Computed values

According to DFT-r2SCAN, Cd2Os(CN)6 (P-31m) has an in-plane (ab) electron effective mass of 0.69 m_0 and a conduction-band effective mass along c of 0.82 m_0.
At the r2SCAN+rVV10 level, C17H19NO2S (Cc) shows an electron effective mass at 5° from the c axis of 16 m_0, a b-axis electron effective mass of 34 m_0 and a m_e* at 5° from the (100) plane normal of 47 m_0.
According to r2SCAN+U, RaCe2VO5 (Immm) has a conduction-band effective mass along c of 0.69 m_0, a b-axis electron effective mass of 0.94 m_0 and an effective electron mass in the a direction of 4.1 m_0.
According to DFT-r2SCAN, the rubidium sodium ruthenium oxide Rb3NaRu2O8 (P-3m1) has an in-plane (ab) electron effective mass of 9.3 m_0 and a conduction-band effective mass along c of 9.3 m_0.
At the DFT-r2SCAN level, the silver bismuth fluoride AgBi4F13 (I-4) shows an in-plane (ab) electron effective mass of 5.9 m_0 and a conduction-band effective mass along c of 2.0 m_0.
According to r2SCAN+U, the indium tungsten oxide In2WO4 (P-3m1) has an in-plane (ab) electron effective mass of 1.8 m_0 and a conduction-band effective mass along c of 1.6 m_0.
At the r2SCAN+rVV10 level, CH5N3 (P212121) shows a conduction-band effective mass along c of 0.65 m_0, an effective electron mass in the a direction of 1.0 m_0 and a b-axis electron effective mass of 1.8 m_0.
At the DFT-r2SCAN level, Rb3KMg2Sn2 (Pm) shows a b-axis electron effective mass of 0.22 m_0, a m_e* (5° from [10−1]) of 0.39 m_0 and a m_e* (4° from [101]) of 0.91 m_0.
At the DFT-r2SCAN level, the calcium magnesium sulfide CaMg4S5 (C2/m) shows a m_e* (3° from [10−1]) of 0.39 m_0, a b-axis electron effective mass of 0.44 m_0 and an electron effective mass in a direction tilted 22 degrees from the perpendicular to the ab plane of 2.0 m_0.
According to r2SCAN+rVV10, the magnesium aluminum selenide Mg2Al2Se5 (P-3m1) has an in-plane (ab) electron effective mass of 0.18 m_0 and a conduction-band effective mass along c of 0.40 m_0.
At the r2SCAN+rVV10 level, lanthanum oxyiodide (P4/nmm) shows an in-plane (ab) electron effective mass of 0.65 m_0 and a conduction-band effective mass along c of 6.2 m_0.
At the r2SCAN+rVV10 level, germanium phosphide (Cmc21) shows a b-axis electron effective mass of 0.26 m_0, an effective electron mass in the a direction of 0.35 m_0 and a conduction-band effective mass along c of 0.49 m_0.
According to DFT-r2SCAN, GdYS2F2 (P4mm) has an in-plane (ab) electron effective mass of 0.34 m_0 and a conduction-band effective mass along c of 1.0 m_0.
At the r2SCAN+U level, the barium tin vanadium oxide Ba4Sn3VO12 (I4/mmm) shows an in-plane (ab) electron effective mass of 13 m_0 and a conduction-band effective mass along c of 6.2 m_0.
At the DFT-r2SCAN level, the sodium praseodymium sulfide NaPrS2 (R-3m) shows an in-plane (ab) electron effective mass of 0.50 m_0 and a conduction-band effective mass along c of 0.67 m_0.
According to DFT-r2SCAN, the vanadium iridium phosphide VIrP (Pnma) has an effective electron mass in the a direction of 1.3 m_0, a b-axis electron effective mass of 1.4 m_0 and a conduction-band effective mass along c of 1.5 m_0.
According to r2SCAN+U, Mn2TeO6 (Pbcm) has a conduction-band effective mass along c of 0.62 m_0, an effective electron mass in the a direction of 4.0 m_0 and a b-axis electron effective mass of 6.4 m_0.
At the DFT-r2SCAN level, Ba4Fe3S6F4 (Pnma) shows an effective electron mass in the a direction of 18 m_0.
At the DFT-r2SCAN level, Pr4Si2O7Se3 (I41/amd) shows an in-plane (ab) electron effective mass of 2.8 m_0 and a conduction-band effective mass along c of 0.97 m_0.
At the DFT-r2SCAN level, SrCdOSe (P63mc) shows an in-plane (ab) electron effective mass of 0.21 m_0 and a conduction-band effective mass along c of 0.27 m_0.
At the r2SCAN+U+rVV10 level, Cs2VCl4F2 (C2/m) shows an electron effective mass at 9° from the c axis of 16 m_0 and a m_e* at 9° from the (100) plane normal of 35 m_0.
At the r2SCAN+rVV10 level, Fr3Hg2Cl2F5 (I4/mmm) shows an in-plane (ab) electron effective mass of 0.51 m_0 and a conduction-band effective mass along c of 0.37 m_0.
According to DFT-r2SCAN, Cu2AmO2(PO4)2 (C2/m) has a b-axis electron effective mass of 12 m_0 and an effective electron mass in the a direction of 13 m_0.
At the r2SCAN+U level, PbFeF5 (C2/c) shows a b-axis electron effective mass of 13 m_0.